## CoMo<sub>2</sub>S<sub>4</sub> [C2/m], (100) surface plane, 11.0 Å film
PBE results
WF: 3.79 eV

## Ge<sub>3</sub>C [P6<sub>3</sub>mc], (11-20) surface plane, 9.1 Å film
PBE results
mean nearest-neighbor separation: 2.109 Å
slab thickness between the outermost nuclei: 8.575 Å
shortest nearest-neighbor distance: 1.928 Å

## ordered Zn<sub>0.5</sub>Cd<sub>0.5</sub>S<sub>0.75</sub>Se<sub>0.25</sub> [Cm]
PBEsol results
harmonic mean of the directional hole effective masses: 0.337 m_0
ΔH<sub>mix</sub> relative to Zn<sub>4</sub>S<sub>3</sub>Se (Cm) and Cd<sub>4</sub>S<sub>3</sub>Se (Cm): 26.58 meV/atom

## CaCN2 [R-3m], Ga substituting for C, 1 in 8
r2SCAN results
net spin magnetic moment per cell: 0.937 μB
maximum spin magnetic moment on a single atom: 0.215 μB

## ZrTe<sub>2</sub> [P-3m1], 2D form, 3 layers
PBE+D3(BJ) results
WF: 4.90 eV

## RuZrBa<sub>2</sub>O<sub>6</sub> [P4/mmm], Ba-site Ca, 1 in 8
r2SCAN results
energy of substitution: 0.70 eV

## VYAs<sub>4</sub> [Pmn2<sub>1</sub>]
LDA results
atomic volume: 17.8 A^3/atom

## HfGeO<sub>4</sub> [I-4m2], (100) surface plane, 7.7 Å film
WC results
computed smallest direct gap: 3.050 eV

## In3Al2P5 [R3m]
PET-MAD-S 1.6 (machine-learned potential) results
elastic modulus C<sub>44</sub>: 31.86 GPa
Hill-averaged Poisson ratio: 0.280
calculated Vickers hardness (empirical relation): 5.489 GPa
longitudinal wave velocity of the polycrystalline aggregate: 5.528 km/s
polycrystalline transverse sound velocity: 3.054 km/s
Debye temperature derived from elastic moduli: 353.3 K

## Se [Pm-3m]
PBEsol results
a-axis lattice constant: 2.788 Å
theoretical density: 6.050 g cm⁻³
mean nearest-neighbor separation: 2.788 Å
mean nearest-neighbour (NN) distance of selenium for a coordination number of 6: 2.788 Å
experimental value: Se (phase not stated): density = 4.8 g/cm³ (given as specific gravity)

## In2B3N5 [Imm2], C substituting for N (site 1 of 3), 10% C
PBE+D3(BJ) results
remark: doubtful
net spin magnetic moment per cell: 0.408 μB
maximum spin magnetic moment on a single atom: 0.113 μB

## TaSe<sub>2</sub> [P6<sub>3</sub>/mmc], neutral interstitial O atom, 24-atom cell, Se-rich
PBE results
remark: doubtful: it includes the strain energy of another functional's geometry
formation energy: -1.10 eV

## K2PdO2 [Immm], (010) surface, 5.3 Å film
PBEsol results
mean nearest-neighbor separation: 2.199 Å
slab thickness between the outermost nuclei: 2.976 Å
shortest nearest-neighbor distance: 2.038 Å

## ordered Al<sub>0.75</sub>Ga<sub>0.25</sub>Te, 2D form
PBEsol results
ΔE<sub>f</sub>: -0.24 eV atom⁻¹

## Mg2SnS3 [P-3m1], (10-10) surface, 9.8 Å film
HSE06@PBE results
electron affinity (EA): 3.04 eV

## ordered Ge<sub>0.375</sub>Si<sub>0.625</sub> [Amm2], neutral Ge monovacancy (site 1 of 2), under +4.5% of biaxial strain in the (001) plane, 32-atom cell, Ge-rich
LDA results
remark: doubtful: it includes the strain energy of another functional's geometry
formation energy: 3.55 eV

## TiGaCl6, neutral Ti vacancy in a sheet, 32-atom cell
HSE06 results
valence band maximum below the vacuum level: 8.65 eV

## monoclinic CaC<sub>2</sub>-II
PET-MAD-S 1.6+D3(BJ) (machine-learned potential) results
ΔE<sub>f</sub>: -0.19 eV atom⁻¹
experimental value: CaC2 (C11, I4/mmm): formation enthalpy = -59.8 kJ/mol (298 K)

## Bi<sub>2</sub>CaO<sub>4</sub> [Imma]
GLLB-SC results
computed widest DOS gap near the Fermi level E<sub>F</sub>: 3.167 eV
computed HOMO-LUMO gap: 3.167 eV

## hexagonal TiB<sub>2</sub>, neutral interstitial O atom, 24-atom cell, Ti-rich
LDA results
remark: doubtful: it includes the strain energy of another functional's geometry
formation energy: 1.30 eV

## ordered MgS<sub>0.6</sub>Se<sub>0.4</sub> [R3m], (11-20) surface plane, 4.1 Å film
PBE results
valence band maximum below the vacuum level: 6.18 eV

## Au<sub>3</sub>PS<sub>3</sub> [R3c]
PBE0@PBE results
computed energy gap: 3.04 eV

## ilmenite-type SnMgO<sub>3</sub> [R-3], (0001) surface plane, 9.4 Å film
HSE06@PBE results
electron affinity (EA): 2.74 eV

## ZrTiSe2Te2 [Pm], sheet, 3 layers
optB86b-vdW results
computed energy gap: 0.00 eV